Calculated properties

## Sc5In2N7 in C2/m, No. 12, C2/m configuration, 33% heteroatomic pairs
r2SCAN+rVV10 results
remark: doubtful: it includes the strain energy of another functional's geometry
configurational energy relative to the ordered C2/m structure containing 38% unlike pairs: -0.001 meV atom⁻¹